First-principles data

According to DFT-PBEsol, cubic Hg1 K1 Rb1 Te1 (space group F-43m) has an elastic constant C44 of 12.29 GPa, a Poisson's ratio (Hill average) of 0.257, a longitudinal speed of sound in a polycrystal of 2.367 km/s, a transverse speed of sound in a polycrystal of 1.354 km/s and an elastic Debye temperature of 135.8 K.
According to SevenNet-l3i5 (machine-learned potential), hexagonal Cd2 Ru1 Zr6 (space group P-62m) has an elastic constant C44 of 20.12 GPa, a Poisson's ratio (Hill average) of 0.437, a longitudinal speed of sound in a polycrystal of 3.529 km/s, a transverse speed of sound in a polycrystal of 1.178 km/s and an elastic Debye temperature of 142.6 K.
At the PET-OMat-S (machine-learned potential) level, tetragonal Ca1 Fe1 P2 Ru1 (space group I-4m2) shows an elastic constant C44 of 73.55 GPa, a Poisson's ratio (Hill average) of 0.172, a longitudinal speed of sound in a polycrystal of 5.763 km/s, a transverse speed of sound in a polycrystal of 3.626 km/s and an elastic Debye temperature of 477.3 K.
According to MACE-MPA-0 (machine-learned potential), trigonal Al1 As3 Ga5 Sb3 (space group P3m1) has an elastic constant C44 of 23.31 GPa, a Poisson's ratio (Hill average) of 0.287, a Vickers hardness (empirical estimate) of 3.890 GPa, a longitudinal speed of sound in a polycrystal of 4.162 km/s, a transverse speed of sound in a polycrystal of 2.273 km/s and an elastic Debye temperature of 252.2 K.
According to SevenNet-0 (machine-learned potential), tetragonal Mo8 Ni1 (space group I4/mmm) has an elastic constant C44 of 26.43 GPa, a Poisson's ratio (Hill average) of 0.439, a longitudinal speed of sound in a polycrystal of 5.379 km/s, a transverse speed of sound in a polycrystal of 1.778 km/s and an elastic Debye temperature of 242.0 K.
At the MACE-MPA-0 (machine-learned potential) level, rhombohedral Ca2 Pt3 Rh1 (space group R-3m) shows an elastic constant C44 of 50.58 GPa, a Poisson's ratio (Hill average) of 0.302, a longitudinal speed of sound in a polycrystal of 4.158 km/s, a transverse speed of sound in a polycrystal of 2.216 km/s and an elastic Debye temperature of 277.6 K.
According to DFT-PBEsol, trigonal Al1 As3 In5 Sb3 (space group P3m1) has an elastic constant C44 of 21.26 GPa, a Poisson's ratio (Hill average) of 0.296, a Vickers hardness (empirical estimate) of 3.563 GPa, a longitudinal speed of sound in a polycrystal of 3.885 km/s, a transverse speed of sound in a polycrystal of 2.090 km/s and an elastic Debye temperature of 222.3 K.
At the PET-MAD-S 1.6 (machine-learned potential) level, tetragonal Ba1 Bi1 Ca1 F1 (space group P4/nmm) shows an elastic constant C44 of 19.59 GPa, a Poisson's ratio (Hill average) of 0.262, a longitudinal speed of sound in a polycrystal of 3.228 km/s, a transverse speed of sound in a polycrystal of 1.833 km/s and an elastic Debye temperature of 194.3 K.